DFT results

| Compound | Case | Functional | Remark | Si 2p binding energy shift with respect to the average in the interior of defect-free silicon [eV] |
|---|---|---|---|---|
| SiO2 on Si(001) (model 3) | Si atom (bonded to 3 Si at 2.38 to 2.40 Å; 0.0 Å from the defect's centre; 0.6 Å into the Si from the interface) at a Si dangling bond (backed by three Si) (charge -1; 0.6 Å into the Si from the interface) in a stack | r2SCAN ΔSCF on HSE06 geometries | atoms' shifts narrowly missed their lab check; one small model of the interface; the frozen core made Si's shifts 12% too large in test molecules | -1.38 |